Computed values

According to transition-state theory on rev-vdW-DF2//r2SCAN+rVV10, the reaction BuNH2 → C4H10N* + H* (by N-H scission; BuNH2 = butylamine) on Mo(110) (clean surface) (1.12 nm² surface unit cell, gas-phase pressure of 10 Pa) (remark: this method missed its lab check on sticking probabilities; assumes that the H is carried off; with estimated vibrations) has a log10 of the net rate per site in s⁻¹ at 150 °C, ignoring competing reactions of 4.5, a log10 of the net rate per site in s⁻¹ at 250 °C, ignoring competing reactions of 4.4, a log10 of the net rate per site in s⁻¹ at 350 °C, ignoring competing reactions of 4.4 and a log10 of the net rate per site in s⁻¹ at 450 °C, ignoring competing reactions of 4.3.
According to transition-state theory on r2SCAN+rVV10, the reaction Ru(PhEt)(Et-chd) → Ru(PhEt)* + Et-chd* (Ru(PhEt)(Et-chd) = (1-ethyl-1,4-cyclohexadiene)(ethylbenzene)ruthenium) at a full inhibitor layer of bis(dimethylamino)dimethylsilane (bound by SiMe2(NMe2)2 → SiC4H12N* + C2H6N*; 1.1 per nm²) on bare TiN(100) surface (1.78 nm² surface unit cell, gas-phase pressure of 10 Pa) (remark: not checked against measurements; a by-product's leaving isn't counted; a spectator ligand has slipped on or left its metal; a structure isn't fully relaxed; from a constrained structure, not a true saddle; its electronic state is in doubt; with estimated vibrations) has a log10 of the net rate per site in s⁻¹ at 150 °C, ignoring competing reactions of -24.5, a log10 of the net rate per site in s⁻¹ at 250 °C, ignoring competing reactions of -20.1 and a log10 of the net rate per site in s⁻¹ at 350 °C, ignoring competing reactions of -17.0.
According to transition-state theory on optB88-vdW//r2SCAN+rVV10, the reaction O-H* + Ru(tmm)(CO)3 → O-Ru(CO)3(tmm·H)* (Ru(tmm)(CO)3 = tricarbonyl(trimethylenemethane)ruthenium) at a full inhibitor layer of butylphosphonic acid (bound by BuPO3H2 + OH* → PC4H10O3* + H2O; 5.4 per nm²) on amorphous Al2O3 with 7.2 OH per nm² (1.11 nm² cell, gas at 10 Pa) (remark: not checked against measurements; a structure isn't fully relaxed; from a constrained structure, not a true saddle; one patch of a glass that a learned potential made; the final products' energy is unknown; the reference layer relaxed to a lower form; the slab has a lower form; with estimated vibrations) has a log10 of the net rate per site in s⁻¹ at 150 °C, ignoring competing reactions of -158.9, a log10 of the net rate per site in s⁻¹ at 250 °C, ignoring competing reactions of -128.8 and a log10 of the net rate per site in s⁻¹ at 350 °C, ignoring competing reactions of -108.4.
According to transition-state theory on rev-vdW-DF2//r2SCAN+rVV10, the reaction triazole → C2H2N3* + H* (by N-H scission, opening one of the surface's Si-O bonds; triazole = 1,2,4-triazole) on amorphous SiO2 with 4.1 OH per nm² (1.45 nm² cell, gas at 10 Pa) (remark: this method missed its lab check on sticking probabilities; one patch of a glass that a learned potential made; the product can fall back, so it assumes a further step that takes 1 s; the slab has a lower form; with estimated vibrations) has a log10 of the net rate per site in s⁻¹ at 150 °C, ignoring competing reactions of -15.8, a log10 of the net rate per site in s⁻¹ at 250 °C, ignoring competing reactions of -15.4, a log10 of the net rate per site in s⁻¹ at 350 °C, ignoring competing reactions of -15.3 and a log10 of the net rate per site in s⁻¹ at 450 °C, ignoring competing reactions of -15.3.
According to transition-state theory on rev-vdW-DF2//r2SCAN+rVV10, the reaction Hf(NMe2)4 → C8H23HfN4* + H* (by C-H scission; Hf(NMe2)4 = tetrakis(dimethylamido)hafnium) at a full inhibitor layer of 1,3-dimethylimidazol-2-ylidene (bound by IMe → C5H7N2* + ½ H2; 3.4 per nm²) on Cu(111) (clean surface) (1.48 nm² surface unit cell, gas-phase pressure of 10 Pa) (remark: not checked against measurements; a product has no bond to the surface, and might desorb; assumes that the H is carried off; its electronic state is in doubt; the inhibitors move aside, over an unknown barrier; with estimated vibrations) has a log10 of the net rate per site in s⁻¹ at 150 °C, ignoring competing reactions of -22.7, a log10 of the net rate per site in s⁻¹ at 250 °C, ignoring competing reactions of -19.4 and a log10 of the net rate per site in s⁻¹ at 350 °C, ignoring competing reactions of -17.1.
According to transition-state theory on rev-vdW-DF2//r2SCAN+rVV10, the reaction OH* + PhSH → SPh* + H2O (PhSH = benzenethiol) on amorphous HfO2 with 6.7 OH per nm² (1.19 nm² cell, gas at 10 Pa) (remark: this method missed its lab check on sticking probabilities; an approximate top, which may be no true saddle; one patch of a glass that a learned potential made; the product can fall back, so it assumes a further step that takes 1 s; with estimated vibrations) has a log10 of the net rate per site in s⁻¹ at 150 °C, ignoring competing reactions of -5.8, a log10 of the net rate per site in s⁻¹ at 250 °C, ignoring competing reactions of -6.0, a log10 of the net rate per site in s⁻¹ at 350 °C, ignoring competing reactions of -4.6 and a log10 of the net rate per site in s⁻¹ at 450 °C, ignoring competing reactions of -3.6.
At the transition-state theory on rev-vdW-DF2//r2SCAN+rVV10 level, the reaction [C5H7N2]* + Ru(tmm)(CO)3 → [C5H7N2]Ru(tmm)(CO)2* + CO (Ru(tmm)(CO)3 = tricarbonyl(trimethylenemethane)ruthenium) at a full inhibitor layer of 1,3-dimethylimidazol-2-ylidene (bound by IMe → C5H7N2* + ½ H2; 3.8 per nm²), less one molecule per cell, on Ru(0001) (clean surface) (1.57 nm² surface unit cell, gas-phase pressure of 10 Pa) (remark: not checked against measurements; from a constrained structure, not a true saddle; the product can fall back, so it assumes a further step that takes 1 s; the top may be a constrained point on the way into the layer; with estimated vibrations) shows a log10 of the net rate per site in s⁻¹ at 150 °C, ignoring competing reactions of -17.4, a log10 of the net rate per site in s⁻¹ at 250 °C, ignoring competing reactions of -14.7 and a log10 of the net rate per site in s⁻¹ at 350 °C, ignoring competing reactions of -12.3.
According to transition-state theory on optB88-vdW//r2SCAN+rVV10, the reaction Ru(EtCp)2 → Ru(EtCp)* + EtCp* (Ru(EtCp)2 = bis(ethylcyclopentadienyl)ruthenium) at a full inhibitor layer of butylphosphonic acid (bound by BuPO3H2 → PC4H10O3* + ½ H2; 5.4 per nm²), less one molecule per cell, on W(110) (clean surface) (1.48 nm² surface unit cell, gas-phase pressure of 10 Pa) (remark: not checked against measurements; from a constrained structure, not a true saddle; the final products' energy is unknown; the inhibitors move aside, over an unknown barrier; the reference layer relaxed to a lower form; with estimated vibrations) has a log10 of the net rate per site in s⁻¹ at 150 °C, ignoring competing reactions of -107.3, a log10 of the net rate per site in s⁻¹ at 250 °C, ignoring competing reactions of -87.1 and a log10 of the net rate per site in s⁻¹ at 350 °C, ignoring competing reactions of -73.4.